Simulation summary

Crystal	Space group	System	Functional	Remark	Result
Ba1 Li2 Mn1 O8 V2	P-3	neutral O-site vacancy (v_O) (5-fold site), 42-atom cell, μi = μi(pure element)	DFT-LDA	doubtful: it includes the strain energy of another functional's geometry	energy of formation 5.84 eV
A15 Nb3Rh	-	Au at the Rh position (Au_Rh), 12.5% Au-doped	optB88-vdW	-	DOS within ~0.4 eV of EF 1.000 states/eV per atom
r-BN	-	C at the N position (C_N), 1 out of 32	r2SCAN+rVV10	-	energy of substitution 4.40 eV
Co1 Pt1 W2	I4/mmm	neutral W-on-Pt antisite (W_Pt), 36-atom cell, μi = μi(pure element)	DFT (PBEsol)	-	energy of formation 1.40 eV
Na2HOBr	P21/m	neutral Li interstitial, 30-atom cell, from the pure elements	DFT-LDA	doubtful: it includes the strain energy of another functional's geometry	energy of formation 0.68 eV
Cs2SrMnBr6	P-3m1	(10-10) surface, 20.0 Å film	PET-OMat-S (machine-learned potential)	-	surface energy γ 0.05 J/m2
(100)-oriented Co1 Mn1 Zn2 surface	I4/mmm	5.5 Å thick film	DFT (PBEsol)	-	work function 4.46 eV
(11-20)-oriented Cd1 Hg3 Te4 surface	R3m	6.9 Å thick film	HISS	-	VBM depth below vacuum 5.62 eV
H2MnOCl2	Pnma	(100) surface, 8.9 Å film	DFT (PBEsol)	-	surface energy γ 0.20 J/m2
Ca1 O4 Sb2	C2/m	2D sheet, number of layers: 2	r2SCAN+D3(BJ)	-	VBM depth below vacuum 5.24 eV
As1 Cu3 K1 P1 Rb2	R3m	-	HSE06 hybrid DFT	-	Hill-averaged shear modulus GH 7.74 GPa; Hill-averaged Young's modulus 20.83 GPa; E_mix (ref. Rb2KCu3As2 and Rb2KCu3P2, both R-3m) 0.090 meV/atom; Poisson's ratio (Voigt–Reuss–Hill average) 0.346; polycrystalline longitudinal sound velocity 2.881 km s⁻¹; transverse elastic wave velocity in the polycrystal 1.399 km s⁻¹
Al6 As5 P1	Cm	neutral Al-on-As antisite (Al_As) (site 2 of 3), 36-atom supercell	DFT-LDA	doubtful	total spin moment per cell 0.332 Bohr magnetons; maximum local spin moment 0.031 Bohr magnetons